First-principles data

o-phase Hf0.5Zr0.5O2(100) on an amorphous SiO2 layer, Hf atom (bonded to 6 O at 1.93 to 2.57 Å; 4.6 Å from the defect's centre; 1.4 Å into the orthorhombic Hf0.5Zr0.5O2 from the interface) at an O vacancy with added H (charge +3; 1.4 Å into the amorphous SiO2 from the interface) in a stack by HSE06 (remark: one small model of the interface; the alloy is an ordered stand-in; includes a wider rearrangement of the stack; atoms move off their sites; the passivant doesn't stay bonded at the defect) -> intrinsic-atomic-orbital (IAO) charge of Hf (ground state) 1.55 e